Computed values

[r2SCAN + transition-state theory with r2SCAN vibrations] Al3Li (Pm-3m), 0.2 at.% excess Li (remark: this method missed its lab check on diffusion in compounds; a lower path may exist): Arrhenius activation energy of the Al net-transport diffusion coefficient (not the tracer one) at 300 °C = 1.65 eV, lg D of Al at 100 °C, mass-transport diffusivity rather than tracer diffusivity, D in cm² s⁻¹ = -23.6, lg D of Al at 300 °C, mass-transport diffusivity rather than tracer diffusivity, D in cm² s⁻¹ = -16.0, lg D of Al at 400 °C, mass-transport diffusivity rather than tracer diffusivity, D in cm² s⁻¹ = -13.8, frequency factor D_0 for net Al transport (not the tracer value) = 0.03 cm²/s, activation volume describing the pressure dependence of the net-transport, non-tracer diffusivity of Al = 0.94 atomic volumes
[r2SCAN + transition-state theory with r2SCAN vibrations] Al3Ti (titanium trialuminide) (I4/mmm), TiAl3-type (D0_22), 0.2 at.% Al-rich (remark: this method missed its lab check on diffusion in compounds; a lower path may exist): activation energy for net-transport (non-tracer) diffusion of Al along the c axis at 300 °C = 3.55 eV, log₁₀(D_c / cm² s⁻¹) for net Al transport at 100 °C (non-tracer) = -48.6, log₁₀(D_c / cm² s⁻¹) for net Al transport at 300 °C (non-tracer) = -31.9, log₁₀(D_c / cm² s⁻¹) for net Al transport at 400 °C (non-tracer) = -27.2, pre-exponential factor of the net-transport (non-tracer) diffusion coefficient of Al along the c axis = 0.2 cm²/s, ΔV* for Al diffusion ∥ c (net transport, not tracer) = 0.68 atomic volumes
[r2SCAN + transition-state theory with r2SCAN vibrations] ScAl (Pm-3m), 0.2 at.% excess Sc (remark: this method missed its lab check on diffusion in compounds; a lower path may exist): Arrhenius activation energy of the Al net-transport diffusion coefficient (not the tracer one) at 300 °C = 2.47 eV, lg D of Al at 100 °C, mass-transport diffusivity rather than tracer diffusivity, D in cm² s⁻¹ = -34.5, lg D of Al at 300 °C, mass-transport diffusivity rather than tracer diffusivity, D in cm² s⁻¹ = -23.2, lg D of Al at 400 °C, mass-transport diffusivity rather than tracer diffusivity, D in cm² s⁻¹ = -20.0, frequency factor D_0 for net Al transport (not the tracer value) = 0.03 cm²/s, activation volume describing the pressure dependence of the net-transport, non-tracer diffusivity of Al = 0.88 atomic volumes
[RPBE + transition-state theory with r2SCAN vibrations] Al2Ti (Cmmm), off-stoichiometric with 0.2 at% extra Ti, axes chosen so that a < b (remark: the same calculation in r2SCAN missed its lab check on diffusion in compounds; a lower path may exist): -d ln D/d(1/k_BT) at 300 °C, D being the net-transport (not tracer) diffusivity of Al along a = 2.21 eV, log10 of the mass-transport (non-tracer) diffusion coefficient of Al along the a axis in cm²/s at 100 °C = -32.3, log10 of the mass-transport (non-tracer) diffusion coefficient of Al along the a axis in cm²/s at 300 °C = -21.9, log10 of the mass-transport (non-tracer) diffusion coefficient of Al along the a axis in cm²/s at 400 °C = -19.0
[r2SCAN + transition-state theory with r2SCAN vibrations] Ru2Al3 (I4/mmm), 0.2 at.% excess Al (remark: this method missed its lab check on diffusion in compounds; uses lower magnetic states in which it wasn't relaxed; a lower path may exist): activation energy for net-transport (non-tracer) diffusion of Al along the c axis at 300 °C = 3.91 eV, log₁₀(D_c / cm² s⁻¹) for net Al transport at 100 °C (non-tracer) = -56.6, log₁₀(D_c / cm² s⁻¹) for net Al transport at 300 °C (non-tracer) = -38.2, log₁₀(D_c / cm² s⁻¹) for net Al transport at 400 °C (non-tracer) = -33.1, pre-exponential factor of the net-transport (non-tracer) diffusion coefficient of Al along the c axis = 0.0002 cm²/s, ΔV* for Al diffusion ∥ c (net transport, not tracer) = 0.86 atomic volumes
[RPBE + transition-state theory with r2SCAN vibrations] AlCu (C2/m), Cu-rich by 0.2 at.%, β = 125° (remark: the same calculation in r2SCAN missed its lab check on diffusion in compounds; leaves out a mechanism that could be faster; a lower path may exist): -d ln D/d(1/k_BT) at 300 °C, D being the net-transport (not tracer) diffusivity of Al along a = 1.44 eV, log10 of the mass-transport (non-tracer) diffusion coefficient of Al along the a axis in cm²/s at 100 °C = -21.5, log10 of the mass-transport (non-tracer) diffusion coefficient of Al along the a axis in cm²/s at 300 °C = -14.6, log10 of the mass-transport (non-tracer) diffusion coefficient of Al along the a axis in cm²/s at 400 °C = -12.8
[PBEsol + transition-state theory with r2SCAN vibrations] Al8Mo3 (C2/m), Mo-rich by 0.2 at.%, β = 101° (remark: the same calculation in r2SCAN missed its lab check on diffusion in compounds; a lower path may exist): activation energy for net-transport (not tracer) diffusion of Al along the b axis at 300 °C = 2.30 eV, lg D of Al parallel to b at 100 °C, mass-transport diffusivity rather than tracer diffusivity, D in cm² s⁻¹ = -33.3, lg D of Al parallel to b at 300 °C, mass-transport diffusivity rather than tracer diffusivity, D in cm² s⁻¹ = -22.5, lg D of Al parallel to b at 400 °C, mass-transport diffusivity rather than tracer diffusivity, D in cm² s⁻¹ = -19.5
[r2SCAN + transition-state theory with r2SCAN vibrations] Al3V (vanadium trialuminide) (I4/mmm), TiAl3-type (D0_22), 0.2 at.% Al-rich (remark: this method missed its lab check on diffusion in compounds; a lower path may exist): activation energy for net-transport (non-tracer) diffusion of Al along the c axis at 300 °C = 3.67 eV, log₁₀(D_c / cm² s⁻¹) for net Al transport at 100 °C (non-tracer) = -49.2, log₁₀(D_c / cm² s⁻¹) for net Al transport at 300 °C (non-tracer) = -31.9, log₁₀(D_c / cm² s⁻¹) for net Al transport at 400 °C (non-tracer) = -27.1, pre-exponential factor of the net-transport (non-tracer) diffusion coefficient of Al along the c axis = 3 cm²/s, ΔV* for Al diffusion ∥ c (net transport, not tracer) = 1.33 atomic volumes
[r2SCAN + transition-state theory with r2SCAN vibrations] Ni5Al3 (Cmmm), 0.2 at.% excess Al, with the a axis shorter than b (remark: this method missed its lab check on diffusion in compounds; a lower path may exist): activation energy for net-transport (not tracer) diffusion of Al along the b axis at 300 °C = 3.21 eV, lg D of Al parallel to b at 100 °C, mass-transport diffusivity rather than tracer diffusivity, D in cm² s⁻¹ = -46.4, lg D of Al parallel to b at 300 °C, mass-transport diffusivity rather than tracer diffusivity, D in cm² s⁻¹ = -31.3, lg D of Al parallel to b at 400 °C, mass-transport diffusivity rather than tracer diffusivity, D in cm² s⁻¹ = -27.0, D_0 of Al for net transport (not tracer), ∥ b = 0.0009 cm²/s, b-axis diffusion activation volume of Al for net transport, not tracer diffusion = 0.91 atomic volumes
[r2SCAN + transition-state theory with r2SCAN vibrations] Al3Ni (Pnma), Al excess of 0.2 at.% (remark: this method missed its lab check on diffusion in compounds; leaves out a mechanism that could be faster; a lower path may exist): activation energy for net-transport (non-tracer) diffusion of Al along the c axis at 300 °C = 2.36 eV, log₁₀(D_c / cm² s⁻¹) for net Al transport at 100 °C (non-tracer) = -31.8, log₁₀(D_c / cm² s⁻¹) for net Al transport at 300 °C (non-tracer) = -20.7, log₁₀(D_c / cm² s⁻¹) for net Al transport at 400 °C (non-tracer) = -17.6, pre-exponential factor of the net-transport (non-tracer) diffusion coefficient of Al along the c axis = 1 cm²/s, ΔV* for Al diffusion ∥ c (net transport, not tracer) = 0.86 atomic volumes
[r2SCAN + transition-state theory with r2SCAN vibrations] PtAl2 (Fm-3m), 0.2 at.% excess Al (remark: this method missed its lab check on diffusion in compounds; a lower path may exist): Arrhenius activation energy of the Al net-transport diffusion coefficient (not the tracer one) at 300 °C = 1.42 eV, lg D of Al at 100 °C, mass-transport diffusivity rather than tracer diffusivity, D in cm² s⁻¹ = -22.2, lg D of Al at 300 °C, mass-transport diffusivity rather than tracer diffusivity, D in cm² s⁻¹ = -15.5, lg D of Al at 400 °C, mass-transport diffusivity rather than tracer diffusivity, D in cm² s⁻¹ = -13.6, frequency factor D_0 for net Al transport (not the tracer value) = 0.001 cm²/s, activation volume describing the pressure dependence of the net-transport, non-tracer diffusivity of Al = 0.08 atomic volumes